DFT results

## the aqueous conversion of [Zr(C3H6NO3)(OH)3(H2O)] (distorted octahedral, singlet, ligand bound by 1 amine N and 1 carboxyl O, protonated at alcohol O) to [Zr(C3H6NO3)(OH)3(H2O)2] (octahedral, singlet, ligand bound by 1 carboxyl O, protonated at alcohol O), balanced by liquid water; ligand, in any protonation state: L-serinate
r2SCAN-D4/SMD//B3LYP-D4 with no outer waters results
remark: not checked against measurements
standard Gibbs energy change (ΔG°, 25 °C): 10.1 kJ/mol

## Ni at the Σ27(115)[1-10] STGB in fcc Cu, substituting on the most compressed Cu site, one solute atom per 1.00 nm²
r2SCAN results
remark: this method missed its lab check
solute segregation energy, referenced to a substitutional site in bulk Cu (negative values favour segregation): -0.03 eV

## monoclinic gallium(III) oxide, Ti-Li pair (Ti_Ga–Li_Ga), charge +1, spin 1, on the Ga site with 4 O at a mean 1.84 Å and the Ga site with 6 O at a mean 2.00 Å, about C1 symmetry, nucleus: Ga with 4 O at 1.82 to 1.89 Å, 4.73 Å from the atom with the most spin
r2SCAN on HSE06 geometries results
⁶⁹Ga quadrupolar coupling constant CQ: 19.1 MHz
Voronoi spin population of the atom: -0.007 electrons

## Si dangling bond (backed by two N and one O) near the interface of SiO2 on Si3N4, 0.7 Å into the amorphous Si3N4 from interface 2, total charge +1, reaction: Si-H → bare Si + H on a nearby anion
HSE06 results
remark: one path at one site in one model; the reactants have a lower arrangement; not checked against measurements
energy of the initial state relative to the neutral passivated site alone and a hole at the valence edge of amorphous Si3N4: 0.03 eV

## single In atom adsorbed at a close-packed step of Ni(100)
transition-state theory on RPBE results
remark: the same calculation in r2SCAN+rVV10 missed its lab check on barriers; the prefactor is assumed, and may be tenfold off
kex,down per path (T = 25 °C): 0.0010 s⁻¹
kex,down per path (T = 100 °C): 1.2 s⁻¹
kex,down per path (T = 250 °C): 3800 s⁻¹
kex,down per path (T = 400 °C): 330000 s⁻¹

## [Ta(C2O4)3(H2O)2]⁻ in aqueous solution, dodecahedral, singlet, ligand bound by 6 carboxyl O; ligand, in any protonation state: oxalate
B3LYP-D4/C-PCM with no outer waters results
max. harmonic vib. freq.: 3797 cm-1

## bare (110) surface of RuO2, ordered monolayer of the carboxylic acid C19H38O2 (R-COOH → RCOO* + H*, R = octadecyl, H* on a surface anion), 3.4 molecules per nm², 2 per cell
optB88-vdW on rev-vdW-DF2 geometries results
remark: not checked against measurements; r2SCAN+rVV10's magnetism here may be an artefact; noisy by about 0.05 eV
substrate work function before coating: 5.76 eV

## ZB indium phosphide, P on the In site (P_In), charge +1, spin 1/2, about C3v symmetry, nucleus: In with 4 P at 2.56 to 2.57 Å, 10.51 Å from the atom with the most spin, mean of 3 alike
r2SCAN on HSE06 geometries results
remark: its structure isn't quite that of the measured centre; the isotropic part lacks core polarization; in a test radical the isotropic part was over 25% off the all-electron value
A_iso(¹¹⁵In): 27.5 MHz
b(¹¹⁵In) (A∥ = a + 2b): 1.09 MHz

## H2O* → OH* + H* on Ru(0001) already carrying 2.9 × 10¹⁴ PF3/cm², 1.02 nm² cell
rev-vdW-DF2 results
remark: this method missed its lab check on clean surfaces' barriers; any barrier to entering the layer is left out
ETS relative to the gas-phase reactant: 0.18 eV

## monoclinic zirconium dioxide, substitutional Pt on the Zr site (Pt_Zr), net spin 1 μB at charge +1 and 0 μB at charge 0
r2SCAN results
remark: from an extrapolated curve; such values missed their lab check
ΔE_rel at q = +1, initial geometry q = 0: 0.62 eV
Huang–Rhys factor S for relaxation in charge state +1 from the geometry of charge state 0: 12

## α-quartz GeO2 [P3121], Al on Ge's site next to Al on Ge's site, charge -1, spin 1/2, about C1 symmetry, nucleus: O with 2 Al at 1.83 to 1.84 Å, with the most spin
r2SCAN on HSE06 geometries results
oxygen-17 quadrupole coupling constant (QCC): -14.1 MHz
Voronoi spin population of the atom: 0.825 electrons

## Si2Cl6 adsorbed on Ni-terminated δ-Ni2Si(100) (axes b < a < c) precovered with 3.8 Cl per nm², 1.05 nm² cell
rev-vdW-DF2 results
remark: the layer rearranges into a higher form than its reference, and a lower one may exist
net QTAIM charge on the adsorbate: 0.04 e
adsorption-induced work function change: -1.02 eV
wavenumber of the stiffest harmonic adsorbate mode: 596 cm-1